When the S impurity in a Σ13 [-111](431) symmetric tilt boundary of BCC Mo (at interstitial sites, 0.99 atoms nm⁻² of solute) is calculated with LAK + Landauer transport (remark: the same calculation in r2SCAN missed its lab check on pure metals' clean boundaries; may not be converged), the specific resistance added to the clean boundary's is 0.048 fΩ m², the specific resistance is 0.911 fΩ m², the mean electron reflection probability is 50.9 % and the Landauer conductance per area is 0.5592 ×10¹⁵ S/m².
When titanium at the Σ3 (111) coherent twin boundary with a [1-10] tilt axis in fcc copper (taking the place of copper atoms, 1.51 solute atoms per square nanometre) is calculated with r2SCAN + Landauer transport (remark: this method missed its lab check on pure metals' clean boundaries; the solute hardly binds there; the solute's site lies off the boundary plane; may not be converged), the specific resistance added to the clean boundary's is 0.251 fΩ m², the specific resistance is 0.276 fΩ m², the mean electron reflection probability is 23.6 % and the Landauer conductance per area is 0.8532 ×10¹⁵ S/m².